Simulation summary

Ge₆TeSe₅ (space group No. 8) by rev-vdW-DF2 (remark: doubtful) => harmonic average of the effective mass of holes over crystal directions 0.267 m_0
La5Sn3Br (space group P63/mcm), neutral La vacancy (7-fold site), 36-atom cell by DFT (r2SCAN) => DOS near EF (about ±0.4 eV) 0.693 states/eV per atom
V2Ga, (110) film, about 11 Å thick by DFT-PBEsol => magnetic moment per atom 0.30 μ_B/atom
PuRh₂Si₂ (space group No. 139) by hybrid DFT (HSE06) (remark: not the ground state) => DOS near EF (about ±0.4 eV) 0.314 states/eV per atom, spin polarisation of the electronic states near the Fermi level 9.38 %, max. atomic spin moment ms 4.816 μB